Calculated properties

1. otherwise H-terminated Si(001)-2×1, band of the Ge-H stretch of GeH2 bonded to two Si (the lower in wavenumber of 2 such; one mode per cell) at the reacting site before the step Cl* + H* → HCl(g) (with both atoms from the first of two neighbouring top atoms that aren't dimerised (SiH-Cl and GeH-H); each site atom also has an outer H), computational cell 2.4 nm² in area: r2SCAN+rVV10 mean length of the bonds involved in the stretch 1.539 Å, longitudinal interatomic force constant (Cartesian IFC) of the bond 14.8 eV/Å²
2. hydroxylated (-111) surface of monoclinic HfO2 with 2.3 terminal OH/nm² and 2.3 bridging OH/nm², band of the Si-N stretch of N bonded to two C, Hf and Si (mixed with the skeletal bend at N bonded to two C, Hf and Si; symmetric Si-C stretch of CH3 bonded to Si; one mode per cell) at the reacting site after the step O-H* + SiMe2(NMe2)2 → O-SiMe2(NMe2)* + HNMe2, computational cell 1.3 nm² in area: rev-vdW-DF2 (remark: the product may have lower forms) mean length of the bonds involved in the stretch 1.833 Å
3. amorphous SiO2 with 4.1 OH per nm², band of the Si-O stretch of OH bonded to Si (mixed with the motion of the slab's own bonds; bend of OH bonded to Si; the lower in wavenumber of 2 such; one mode per cell) at the reacting site after the step O-H* + SiH3(NiPr2) → O-SiH3* + HNiPr2, 1.5 nm² cell: rev-vdW-DF2 (remark: one small patch, and a learned potential made the glass; the product may have lower forms) mean length of the bonds involved in the stretch 1.647 Å
4. β-Si3N4(0001) surface terminated with 6.0 NH2 and 6.0 NH per nm², band of the symmetric N-H stretch of weakly hydrogen-bonded NH2 bonded to Si (2 modes per cell) at the reacting site before the step N-H* + SiMe2(NMe2)2 → N-SiMe(NMe2)2* + CH4, computational cell 1.5 nm² in area: PBEsol mean length of the bonds involved in the stretch 1.023 Å
5. fully passivated Ge(100)-2×1 with one OH on each dimer atom along one side of the row and one H on each along the other, band of the antisymmetric C-H stretch of CH3 bonded to N (the 3rd highest in wavenumber of 3 such; 4 modes per cell) at the reacting site after the step O-H* + Hf(NEtMe)4 → O-Hf(NEtMe)3* + HNEtMe, computational cell 1.3 nm² in area: PBEsol (remark: the product may have lower forms) mean length of the bonds involved in the stretch 1.112 Å
6. amorphous Si2N2O with 1.7 NH2, 3.4 OH and 3.4 NH per nm², band of the O-H stretch of hydrogen-bonded OH bonded to Si (the higher in wavenumber of 2 such; one mode per cell), 1.2 nm² cell: rev-vdW-DF2 (remark: one small patch, and a learned potential made the glass) mean length of the bonds involved in the stretch 0.980 Å
7. hydroxylated β-Ga2O3(010) surface with 5.8 terminal and 5.8 bridging OH groups per nm², band of the Ga-O stretch of OH bonded to Ga (mixed with the antisymmetric Ga-O stretch of OH bonded to two Ga; the 2nd highest in wavenumber of 3 such; 2 modes per cell), computational cell 1.4 nm² in area: r2SCAN+rVV10 mean length of the bonds involved in the stretch 1.869 Å
8. TiN(111), with a full layer of O in the places of the next N, band of the antisymmetric Ti-O stretch of O bonded to three Ti (22 modes per cell), computational cell 0.9 nm² in area: r2SCAN+rVV10 (remark: an idealized termination) mean length of the bonds involved in the stretch 1.957 Å, longitudinal interatomic force constant (Cartesian IFC) of the bond 3.6 eV/Å²
9. hydroxylated α-Al2O3(0001) (15.3 bridging OH/nm²), band of the antisymmetric C-H stretch of CH3 bonded to N (the lower in wavenumber of 2 such; 2 modes per cell) at the reacting site after the step O-H* + SiMe2(NMe2)2 → O-SiMe2(NMe2)* + HNMe2, computational cell 1.4 nm² in area: PBEsol (remark: the product may have lower forms) mean length of the bonds involved in the stretch 1.109 Å
10. Ru(0001) (clean), band of the C-H stretch of CH3 bonded to three Ru (one mode per cell) at the reacting site before the step Me* + H* → CH4 (earlier: CH4 dissociates at a bond to H), computational cell 1.0 nm² in area: PBEsol mean length of the bonds involved in the stretch 1.119 Å
11. saturated AlN(10-10) with one Al–NH2 bond per topmost Al and one N–H bond per topmost N, band of the Al-N stretch of NH2 bonded to Al and Hf (one mode per cell) at the reacting site after the step N-H* + Hf(NEtMe)4 → N-Hf(NEtMe)3* + HNEtMe, computational cell 0.9 nm² in area: PBEsol (remark: the product may have lower forms) mean length of the bonds involved in the stretch 1.886 Å